Calculated properties

At the r2SCAN+D4 level, C5H2NCl5 in P1 shows a density of 1.78 g cm⁻³ and a decomposition energy ΔEd (compound minus competing phases) of 202 meV atom⁻¹. According to r2SCAN meta-GGA, ZrTi6Ta in P-6m2 has a heat of formation of 0.08 eV per atom. At the r2SCAN meta-GGA level, Rb₂CrHf₂O₆ in C2/m shows a density of 6.42 g cm⁻³, a decomposition energy ΔEd (compound minus competing phases) of 102 meV atom⁻¹ and an E_coh of 5.95 eV per atom. According to r2SCAN+rVV10, Ge₂PoO₆ in C2/c (no spin) has a heat of formation of -1.61 eV per atom.